DFT results

Task: estimate the PBEsol on HSE06 geometries result for a substitutional Ge impurity at the Si site adjacent to a substitutional F impurity at the O site (Ge_Si–F_O) in alpha-quartz SiO2 (P3221, No. 154) (charge 0, spin 1/2, about C1 symmetry, nucleus: O with 1 Si at 1.62 Å and 1 Ge at 1.76 Å, 1.76 Å from the atom with the most spin, mean of 2 alike).
Answer: isotropic ¹⁷O hyperfine coupling a -48.8 MHz, axial ¹⁷O hyperfine coupling b (A∥ = a + 2b) -19.1 MHz, quadrupole coupling eQVzz/h of ¹⁷O -5.33 MHz and net spin on the atom (in its Voronoi cell) 0.114 electrons

Q: What does HSE06 give for Cr on Hf's site in monoclinic HfO2 (P21/c) (charge -2, spin 2, about C1 symmetry, nucleus: O with 3 Hf at 2.06 to 2.15 Å, 2.71 Å from the atom with the most spin)?
A: The isotropic ¹⁷O hyperfine coupling a is -4.92 MHz, the axial ¹⁷O hyperfine coupling b (A∥ = a + 2b) is -0.79 MHz, the net spin on the atom (in its Voronoi cell) is 0.023 electrons, the net s spin on the atom (in its PAW sphere) is 0.002 electrons and the net p spin on the atom (in its PAW sphere) is 0.008 electrons.

Task: estimate the PBEsol on HSE06 geometries result for H at an interstitial site adjacent to H at an interstitial site (H_i–H_i) in alpha-Al2O3 (charge -1, spin 1/2, about C1 symmetry, nucleus: O with 4 Al at 1.86 to 1.99 Å and 1 H at 2.02 Å, 2.02 Å from the atom with the most spin) (remark: this charge is never the stable one).
Answer: isotropic ¹⁷O hyperfine coupling a -37.3 MHz, axial ¹⁷O hyperfine coupling b (A∥ = a + 2b) -9.56 MHz, quadrupole coupling eQVzz/h of ¹⁷O 2.05 MHz and net spin on the atom (in its Voronoi cell) 0.055 electrons